PBEsol predicts that MnNiF6 (R-3, no. 148) has a maximum local spin moment of 2.582 Bohr magnetons.